Calculated properties

1. Ca2F6Sr (P-31m), +1.6% biaxial strain in the (0001) plane: HISS lowest optical phonon at the zone centre (negative if imaginary) 77.00 cm⁻¹